Computed values

* interstitial fluorine just below the scandium-terminated (010) surface of ScSi, axes c < a < b, the most weakly bound atom of an adsorbed layer of 5.2 F atoms/nm² (3 per cell), with the others left on the surface, most stable site up to 2.15 Å deep: r2SCAN+rVV10 on rescaled rev-vdW-DF2 geometries (remark: the same calculation in rev-vdW-DF2 missed its lab check on pure metals) energy relative to F on the surface 2.83 eV
* monoclinic HfO2 (space group #14), tungsten–carbon complex (W_Hf–C_O), charge -1, spin 1/2, on the O site with 4 Hf at a mean 2.20 Å, about C1 symmetry, nucleus: Hf with 6 O at 2.04 to 2.27 Å and 1 C at 2.26 Å, 3.24 Å from the atom with the most spin: PBEsol on HSE06 geometries (remark: hardly checked against measurements for such a metal; the isotropic part lacks core polarization) isotropic ¹⁷⁷Hf hyperfine coupling a -8.51 MHz, axial ¹⁷⁷Hf hyperfine coupling b (A∥ = a + 2b) -0.76 MHz
* GeSe2 in the amorphous state, reaction Se-Se + H2 → Se-H + H-Se of one molecule with one Se-Se bond, for the bond with the lowest-energy transition state found: rev-vdW-DF2 on r2SCAN+rVV10 geometries (remark: barely checked against measurements; a learned potential made the glass; probably about 0.2 eV too low, to judge by coupled cluster on molecules; a higher saddle may lie on the way) activation barrier (from the molecule's lowest state beside the bond) 0.96 eV
* amorphous In-Ga-Zn oxide (In:Ga:Zn = 1:4:1), O atom (bonded to 2 In, 1 Ga and 1 Zn; 3.26 Å from the defect) at interstitial H (charge -1; as a hydroxyl; nearest metals Ga at 2.5 Å, In at 2.7 Å, In at 2.8 Å, In at 3.2 Å and Ga at 3.2 Å): HSE06 on r2SCAN geometries (remark: such values missed their lab check; a learned potential made the glass; metals trap two of the electrons, and in HSE06 such forms are almost never as stable as charge +1) quadrupole coupling C_Q of ¹⁷O -3.15 MHz
* an O vacancy holding one H in amorphous In-Ga-Zn oxide (In:Ga:Zn = 1:1:4), mean over sites: DD-PBE0 + transition-state theory with r2SCAN prefactors (remark: a learned potential made the glass; not checked against measurements) log10 of the lowest-barrier hop's rate per second (charge +1, from H on metal to a hydroxyl, at 250 °C) 0.8
* Ti2N (space group P42/mnm), Pd on Ti's site: r2SCAN meta-GGA (remark: not checked against measurements) solution energy (against bulk Pd and bulk Ti) 2.85 eV
* amorphous InGaZnO4 with 6.9 OH per nm², Al atom (in C3H7AlO; bonded to O, and to 3 O of the surface) of the adsorbed product of the step O-H* + O-AlMe(OiPr)* → (O)2Al(OiPr)* + CH4 (earlier: AlMe2(OiPr) monomer binds at O-H and loses Me as CH4), coverage 0.86 per nm²: HSE06 ΔSCF on r2SCAN+rVV10 geometries (remark: its lab check passed, but had no case like this; one small patch, and a learned potential made the glass; the surface is metastable, as it has a lower form; its calibration, in a metal, may not carry over; the product may have lower forms) core-level Al 2p3/2 binding energy (from the vacuum level of the adsorbate-free surface, calibrated to one measured line) 78.98 eV
* near-interface In_As in the HfO2/In-terminated InAs(001) system, 1.1 Å into the InAs from interface 2, the lower cation-terminated (001) face of InAs against HfO2, at a site bonded to 4 In: HSE06 hybrid DFT (remark: one site in one model; one charge is only metastable; includes a wider rearrangement of the stack; not converged with the cell's size; this method missed its lab check) transition level above valence band of amorphous HfO2 (+4/+2) 2.51 eV, transition level below conduction band of amorphous HfO2 (+4/+2) 3.04 eV, transition level above valence band of InAs (+3/+2) -0.10 eV, transition level below conduction band of InAs (+3/+2) 0.34 eV, transition level above valence band of amorphous HfO2 (+3/+2) 2.05 eV, transition level below conduction band of amorphous HfO2 (+3/+2) 3.51 eV
* θ-Al2O3 (space group #12), vacancy–chlorine complex (v_O–Cl_O), lowest-energy state along the hop path: DFT (PBEsol) (remark: a rival form or path lies close; not checked against measurements) lowest principal value of the elastic dipole (positive if it expands the crystal) (charge +1, Fermi level at the valence band top) 3.9 eV, middle principal value of the elastic dipole (positive if it expands the crystal) (charge +1, Fermi level at the valence band top) 5.7 eV, highest principal value of the elastic dipole (positive if it expands the crystal) (charge +1, Fermi level at the valence band top) 13.9 eV
* wurtzite GaN, manganese–boron complex (Mn_Ga–B_Ga), most favourable atomic arrangement for each defect charge: HSE06 hybrid DFT (remark: not checked against measurements) transition level above valence band (+1/0) 0.89 eV, pressure coefficient of the transition level's height above the valence band (+1/0) 9 meV/GPa, pressure coefficient of the transition level's depth below the conduction band (+1/0) 29 meV/GPa
* pre-reactive complex for the protonolysis reaction W(CH3O)2Cl3 + CH3OH → W(CH3O)3Cl2 + HCl in the gas phase, total electron spin 1/2: ωB97M-V//ωB97X-D3(BJ) (remark: not checked against measurements; strong spin-orbit coupling is left out) enthalpy at 298 K relative to the separated reactants -94.8 kJ/mol
* O vacancy with 2 neighboring O replaced by 2 N, near the a-HfO2/a-In2O3 interface, at a depth of 5.4 Å in amorphous HfO2 from interface 1: HSE06 hybrid DFT (remark: one site in one model; involves a charge at which two N have bonded as N2 or its anion; the defect moves or rebonds away from this site) net spin moment (charge state +5) 1 μB, largest Hirshfeld spin of one atom, on N (charge state +5) 0.37 μB
* HfO2/SiO2 (both amorphous) between (001)-oriented TiN electrodes with O added at an areal density of 1.7 nm⁻², Ti atom (bonded to 1 O at 2.02 Å and 4 N at 2.04 to 2.17 Å; 2.2 Å from the defect's centre; in the electrode's outer plane against the amorphous HfO2) at an N vacancy (in the electrode's outer plane against the amorphous HfO2) in a stack: LAK ΔSCF on r2SCAN geometries (remark: atoms' shifts narrowly missed their lab check; one small model of the interface; the stack has a lower, rebuilt form) core-level Ti 2p3/2 binding energy (from the Fermi level, calibrated to one measured line) 455.04 eV, core-level Ti 2p binding-energy shift (relative to the mean line inside the electrode without the defect) 0.04 eV
* cubic diamond (C), substitutional sodium (Na_C), spin-polarized, total moment 3 μB at charge state 0 and 2 μB at charge state -1: DD-r2SCAN (remark: the spin is unsure; such values missed their lab check) vertical emission energy if radiative (electron capture at charge 0) 1.97 eV, vertical photoionization energy (electron release from charge -1) 2.26 eV, vertical emission energy if radiative (hole capture at charge -1) 3.33 eV, vertical photoionization energy (hole release from charge 0) 3.62 eV
* gaseous CoF(CO)3, name: tricarbonylfluorocobalt: CCSD(T)//ωB97X-D3(BJ) (remark: not checked against measurements; a large triples correction; a ground state's spin is unsure) adiabatic ionization energy 8.33 eV
* lone Ru adatom at a step of Ni(100) whose edge runs along a close-packed row: transition-state theory on RPBE (remark: the same calculation in r2SCAN+rVV10 missed its lab check on barriers; the adatom is metastable, as it's lower once it enters or rearranges the surface) rate per path of hopping along the step's foot (25 °C) 120000 s⁻¹, rate per path of hopping along the step's foot (100 °C) 3.7e+06 s⁻¹, rate per path of hopping along the step's foot (250 °C) 1.9e+08 s⁻¹, rate per path of hopping along the step's foot (400 °C) 1.7e+09 s⁻¹
* rutile SnO2 (space group #136), platinum atom occupying a tin lattice site (Pt_Sn), most favourable atomic arrangement for each defect charge: DD-r2SCAN (remark: not checked against measurements) relaxation volume (charge 0) -3.5 Å³, slope of the formation energy with tensile biaxial strain in the (001) plane (charge 0) 73 meV/%, slope of the formation energy with tensile strain under uniaxial stress along [100] (charge 0) 15 meV/%
* SiO2 (amorphous, F coverage 4.1 nm⁻²), etch step (*O)2SiF2 + HF(g) + NH3(g) → (*O)SiF3 + *OH + NH3(g) (HF breaking the Si-O back bond, with NH3 as the proton's relay; once the site has reacted with 1 HF), Si center, neighbors before reaction F (1.56 Å), F (1.57 Å), O (1.60 Å) and O (1.60 Å), scission of the 1.60 Å bond, 1.45 nm² cell: HSE06-D3(BJ)//r2SCAN+rVV10 with a CCSD(T) cluster correction (remark: not checked against measurements; one patch of a glass that a learned potential made; one site of one small amorphous model; the surface is metastable, as it has a lower form) co-adsorption energy of both molecules before reaction (negative if bound) -0.98 eV, reaction energy (from the separated reactants to the separated products) -0.60 eV, reaction energy (from the separated reactants to the adsorbed products, before desorption) -1.11 eV, desorption energy of the gaseous product 0.51 eV
* second saddle point along the aqueous acid-hydrolysis pathway for Si-N bond scission in SiF3-N(CH3)2 by H3O⁺ (SiCN cluster model), 3 further explicit waters, etchant at 1 mol/L, associative path; at this point: Si-N breaks and H transfer: B3LYP-D4/C-PCM Si-N distance (bond to the leaving group) 2.862 Å, magnitude of the imaginary frequency 198 cm-1
* the reactant complex of the gas-phase protolysis WO(CH3O)2Cl2 + CH3OH → WO(CH3O)3Cl + HCl, singlet: PBE0-D3(BJ)//ωB97X-D3(BJ) (remark: not checked against measurements) enthalpy at 298 K relative to the separated reactants -48.4 kJ/mol
* β-Si3N4(0001) with surface group densities of 6.0 nm⁻² for NH2 and 6.0 nm⁻² for NH, etch step (*N)2(*NH)SiCl + HCl(g) → (*N)(*NH)SiCl2 + *NH (HCl breaking the Si-N back bond (to *N)), lateral cell size: 1.50 nm²: RPBE//r2SCAN+rVV10 (remark: not checked against measurements; a proton is already shared or passed in the adsorbed state) adsorption energy before reaction (negative if bound) -0.61 eV
* HfZrO4 (space group Pc), Sc on Hf's site next to a vacancy of O, on the O site with 2 Hf + 1 Zr neighbours at a mean 2.11 Å, net spin 1 μB at charge 0 and 0 μB at charge -1, in a metastable form at charge -1: DD-r2SCAN (remark: the host also self-traps holes; such values missed their lab check) vertical emission energy if radiative (hole capture at charge -1) 3.96 eV, vertical photoionization energy (hole release from charge 0) 5.75 eV
* Rh_Cu defect 2.1 Å below the Cu(111) surface: rev-vdW-DF2 height of Rh above the clean surface's top atoms -2.02 Å, displacement of Rh from the lattice site 0.03 Å, distance from Rh to the nearest Cu 2.56 Å, Bader charge of Rh -0.36 e, largest displacement of a host atom 0.06 Å
* initially clean anatase TiO2(001) after adsorption of 3.1 HF/nm², in-plane supercell area: 1.28 nm2: r2SCAN+rVV10 (remark: a rebuilt layer, which a real surface needn't reach; from a provisional projection; the starting surface has a lower form) mean F-Ti ICOHP (added F bonded to 1 Ti) -5.41 eV, mean F-Ti bond order ICOBI (added F bonded to 1 Ti) 0.76